Crystal, Space group, Case, Theory, Remark, Result
Al7BN8, Cm, "scandium on the boron site, ordered compound, μi set to the pure elements", rev-vdW-DF2 with HSE06 band edges, not converged with the cell's size; not checked against measurements, formation energy ΔEf with the Fermi level at the center of the bandgap -2.70 eV; stable charge state q at midgap EF 0.00 e
H3PO4-promoted aqueous hydrolysis of the Si-H bond of the native-oxide-on-silicon model cluster Si(OSiH3)(SiH3)2-H, -, "with 3 extra explicit water molecules and 1 M etchant, via an associative route", LC-ωPBE-D3(BJ)/SMD//B3LYP-D4, this method missed its lab check; the change with temperature is unreliable, per-bond log10 TST rate (rate in s⁻¹) for 1 M etchant at T = 80 °C -3.3; per-bond log10 TST rate (rate in s⁻¹) for 1 M etchant at T = 160 °C -2.3